{"formula": "L12 HfRh3", "case": "-1.2% biaxial strain parallel to (001)", "xc": "DFT-r2SCAN", "mean density of states in a window of roughly ±0.2 eV centred on EF [states/eV per atom]": 0.809, "avg. Fermi velocity vF [10⁵ m/s]": 4.644, "total energy per atom referenced to zero strain [meV per atom]": 4.971, "avg. in-plane stress (+ = tension) [GPa]": -4.542}
{"formula": "CaCuO2", "sg": "P4/mmm", "xc": "DFT-PBEsol", "mean density of states in a window of roughly ±0.2 eV centred on EF [states/eV per atom]": 0.176, "avg. Fermi velocity vF [10⁵ m/s]": 6.684, "VRH shear modulus G [GPa]": 71.76, "VRH-averaged elastic modulus E [GPa]": 183.1, "stiffness matrix element C11 [GPa]": 334.3, "stiffness matrix element C12 [GPa]": 162.7}